Computed values

orthorhombic HfZrTi2O8 (space group Pmmm) by vdW-DF-cx (remark: doubtful: it includes the strain energy of another functional's geometry) -> energy of mixing ΔE_mix (reference states: HfTiO4 and ZrTiO4, both in space group Pmmm) 0.254 meV per atom